Calculated properties

Formula	Space group	Theory	Formation energy [eV/atom]
InBN2	Pmmn, #59	rev-vdW-DF2	-0.08